Simulation summary

Within r2SCAN meta-GGA, Hf6RuSn2 (P-62m) is found to have a stiffness coefficient c11 of 195 GPa, a stiffness coefficient c12 of 101 GPa, a stiffness coefficient c13 of 97.5 GPa, a stiffness coefficient c33 of 168 GPa and a stiffness coefficient c44 of 88.2 GPa.